Computed values

Within SevenNet-l3i5 (machine-learned potential), the cubic Cl6Cs2Ru(110) surface (space group Fm-3m) (film 7.2 angstroms in thickness) is found to have a surface energy of 0.08 J/m².

Within MS-B86bl, the rhombohedral Bi2Sb2Te3(11-20) surface (space group R-3m) (film 10.9 angstroms in thickness) is found to have a work function of 4.31 eV.